First-principles data

SrIr2PdGa4 (space group R-3m), 193Ir Mössbauer spectrum
functional: r²SCAN
isomeric shift of iridium referred to Ir metal: 0.02 mm/s

YCu2Sn2 (space group No. 129)
functional: r²SCAN
volume-normalized absorption cross section of a small nanosphere in water (400–700 nm): 14 μm²/μm³
volume-normalized absorption cross section of a small nanosphere in water (700–1350 nm): 6.4 μm²/μm³

Ca2ZnP2 (space group No. 36)
functional: r²SCAN shifted to the HSE06 gap
calculated onset energy in excess of the band gap Eg: 0.43 eV
threshold energy for direct absorption of 10 per micrometer: 2.83 eV
α_dir(589 nm): 0.57 per μm
ideal solar cell efficiency η (thickness L = 0.5 μm, direct absorption): 15.5 %

Sc4Mg5Pd2 (space group No. 10)
functional: r²SCAN
imaginary part of the interband dielectric function at 3 eV: 8.3
imaginary part of the interband dielectric function at 5 eV: 6.5

RbKSiSe2S (space group No. 12)
functional: r²SCAN+rVV10
energy offset between the first and second valence bands: 0.01 eV

Ir2ZrGa (space group No. 139)
functional: r²SCAN
Ga 4p orbital occupancy per atom: 2.3
normalized first moment of the occupied Ga 4p projected density of states about EF: -4.07 eV

K2NaLaF6 (space group No. 14)
functional: r²SCAN
F 2p orbital occupancy per atom: 5.7
normalized first moment of the occupied F 2p projected density of states about the VBM: -0.68 eV

Ta2NbRh (space group No. 40)
functional: r²SCAN
imaginary part of the interband dielectric function at 0.5 eV: 94
imaginary part of the interband dielectric function at 0.75 eV: 73
imaginary part of the interband dielectric function at 1 eV: 53
imaginary part of the interband dielectric function at 1.25 eV: 48
imaginary part of the interband dielectric function at 1.5 eV: 47
imaginary part of the interband dielectric function at 2 eV: 37

Ta2RhPd6 (space group No. 12)
functional: r²SCAN
volume-normalized absorption cross section of a small nanosphere in water (400–700 nm): 10 μm²/μm³
volume-normalized absorption cross section of a small nanosphere in water (700–1350 nm): 3.8 μm²/μm³

Ca2Ir2GaAl (space group Ibam)
functional: r²SCAN
mean imaginary part of the interband dielectric function from 800 to 2500 nm: 35

Hf3Zr3AlSb2 (space group No. 189)
functional: r²SCAN
plasma energy: 2.12 eV
rms electron group velocity at EF: 3.80 ×10⁵ m/s
product of electrical resistivity ρ and carrier mean free path λ: 42.4 ×10⁻¹⁶ Ω m²
minimum plasma frequency: 1.47 eV
ħω_p (max): 3.02 eV
ρλ product along the best axis: 21.1 ×10⁻¹⁶ Ω m²

Nb4AgSnC2 (space group No. 187)
functional: r²SCAN
stiffness coefficient c11: 276 GPa
stiffness coefficient c12: 110 GPa
stiffness coefficient c13: 120 GPa
stiffness coefficient c33: 255 GPa
stiffness coefficient c44: 53.7 GPa

BaAu2Br8 (space group No. 97)
functional: r²SCAN+rVV10
me* (∥ ab): 0.90 mₑ
electron mass parallel to the c-axis: 0.40 mₑ

EuTa2O6 (space group P4/mmm)
functional: r²SCAN
shear modulus μ: 96.6 GPa
Young's modulus E: 253 GPa
Poisson's ratio: 0.31
ρ_calc: 8.23 g/cm^3
bulk modulus: 219 GPa
universal anisotropy: 1.3

K3Ce3TiS8 (space group No. 166)
functional: r²SCAN+rVV10
calculated energy band gap: 0.00 eV

Ga2Si2O7 (space group No. 12)
functional: r²SCAN
mean atomic volume: 10.4 A^3/atom